Compound & Functional & Remark & Adsorption energy E$_{ads}$ (negative = bound) [eV] & Formation energy referenced to solid Al and gas-phase HI and H$_2$ [eV] \\
\hline
AlH$_2$I on Al/Co-terminated CoAl(110) & r2SCAN+rVV10//rev-vdW-DF2 & the same calculation in rev-vdW-DF2 missed its lab check; some starts fell apart, so it may be short-lived; the slab's lower magnetic state isn't used & -4.14 & -4.13 \\